## hexagonal BN, Al–Si complex (Al<sub>B</sub>–Si<sub>B</sub>), experimental lattice constants, q = -1
r²SCAN results
remark: such values missed their lab check, which had only other elements
initial-state ΔE<sub>B</sub>(B 1s), defective minus perfect crystal, for a single atom 2.3 Å from the defect centre (lower signed value of 2 site types there): -1.13 eV
initial-state ΔE<sub>B</sub>(B 1s) w.r.t. perfect crystal (one atom at r = 2.3 Å from defect center, higher-valued of 2 site types at this r): -1.01 eV
initial-state B 1s BE shift vs. pristine bulk (one atom, 2.9 Å from defect center): -1.69 eV
initial-state E<sub>B</sub>(defective) − E<sub>B</sub>(pristine) for B 1s, averaged over 2 atoms 3.0 Å from the defect center: -0.83 eV
initial-state B 1s BE shift vs. pristine bulk (one atom, 3.3 Å from defect center): -0.82 eV
initial-state B 1s BE shift vs. pristine bulk (one atom, 3.7 Å from defect center): -0.80 eV

## cubic BAs, Si–H complex (Si<sub>As</sub>–H<sub>i</sub>), defect charge of 0
r²SCAN results
remark: such values missed their lab check, which had only other elements; one k-point can split like atoms by about 0.3 eV
initial-state B 1s BE shift vs. pristine bulk (one atom, 1.9 Å from defect center): 0.07 eV
initial-state B 1s BE shift vs. pristine bulk (one atom, 2.1 Å from defect center): -0.61 eV
initial-state B 1s BE shift vs. pristine bulk (one atom, 2.3 Å from defect center): -0.60 eV
initial-state B 1s BE shift vs. pristine bulk (one atom, 2.4 Å from defect center): -0.59 eV
initial-state E<sub>B</sub>(defective) − E<sub>B</sub>(pristine) for B 1s, averaged over 2 atoms 3.6 Å from the defect center: 0.06 eV
initial-state B 1s BE shift vs. pristine bulk (one atom, 3.8 Å from defect center): 0.06 eV